First-principles data

- Si27C18O45H54 model of organosilicate glass (SiCOH) with a methyl-to-silicon ratio of 2:3, reaction Si-CH3 + HBr → Si-Br + CH4 of one molecule with one Si-CH3 bond, at one 1.83 Å bond picked as typical, with the attacked Si bonded to 3 O and 1 C, and the leaving C to 3 H and 1 Si at angles of 109°, 110° and 113° to the bond: r²SCAN+rVV10 (remark: the glass is a bond-switching model) ZPVE contribution to the reactant-complex energy (w.r.t. the infinitely separated molecule and glass) 0.05 eV, ZPVE correction to the reaction energy (free molecule and guest-free glass as reactants, by-product released to the gas phase) 0.09 eV
- AuGa2 in Fm-3m: r²SCAN with spin–orbit coupling (remark: not checked against measurements) product of bulk resistivity and electron mean free path, ρ₀λ, for constant mean free path 11.3 ×10⁻¹⁶ Ω m²
- C in Fd-3m, F on C's site, net spin 0 μB at charge +1 and 1 μB at charge 0: r²SCAN + one-dimensional multiphonon theory with HSE06 coupling (remark: such values missed their lab check badly, and real capture can be far faster) direct nonradiative multiphonon hole capture cross section at T = 300 K, initial charge state 0 2.8e-22 cm²
- (10-10) Si2Ta surface in P6_422, outer planes as cut: Si/Si2/Ta/Si2 at depths of 0.0/0.7/1.3/2.0 Å: r²SCAN+rVV10//rev-vdW-DF2 (remark: not checked against measurements) work function 4.79 eV [experiment: Si2Ta (P6222): work function = 4.71 eV (298 K)]
- one Zn atom on free-standing graphene with a divacancy whose 4 rim atoms are replaced by O, where it lands: r²SCAN+rVV10 net Bader charge of Zn 0.04 e, Hirshfeld-partitioned spin magnetization on Zn 0.00 Bohr magnetons, total spin moment M_tot 0 Bohr magnetons, nearest-neighbor Zn–O distance 3.42 angstrom
- the reaction WOCl4* → WCl4* + O* on W(110): harmonic transition-state theory on r²SCAN+rVV10//rev-vdW-DF2 (remark: the same calculation in rev-vdW-DF2 missed its lab check on barriers; it probably has a faster way to split) log10 k_fwd (s⁻¹) at 200 °C 10.4, log10 k_fwd (s⁻¹) at 300 °C 10.8, log10 k_fwd (s⁻¹) at 400 °C 11.1, common logarithm of the rate constant of the back reaction in s⁻¹ per site, at 300 °C and unit coverages 0.6, log10 of the reactive sticking coefficient at 300 °C 0.0
- otherwise H-covered 4H-SiC(000-1) with bilayer steps, reaction SiCl3CH3(g) → SiCl2CH3* + Cl* (dissociative adsorption; SiCl2CH3 goes to the C atom and Cl to the Si atom) at an atom of a step's edge and a top atom bonded to it (bare Si and bare C), 2.62 nm² cell: transition-state theory on r²SCAN+rVV10 (remark: this method missed its lab check on barriers) log10 of the gas-surface reaction rate in s⁻¹ per free site at a reactant gas pressure of 1 Torr and 1100 °C 1.7, log10 of the gas-surface reaction rate in s⁻¹ per free site at a reactant gas pressure of 1 Torr and 1350 °C 1.6, log10 of the gas-surface reaction rate in s⁻¹ per free site at a reactant gas pressure of 1 Torr and 1600 °C 1.6, log10 k (s⁻¹) for barrier crossing from the adsorbed state, 1100 °C 10.9, log10 k (s⁻¹) for barrier crossing from the adsorbed state, 1350 °C 11.1, log10 k (s⁻¹) for barrier crossing from the adsorbed state, 1600 °C 11.1
- reactant complex of the gas-phase oxidative addition Ir(acac) + H2O → IrH(acac)(OH), singlet; acac: acetylacetonate: ωB97X-D3(BJ) S − S(separated reactants) at 298 K and 1 bar -130.9 J/(mol K), overall charge on the first reactant's atoms by Hirshfeld (stockholder) partitioning -0.21 e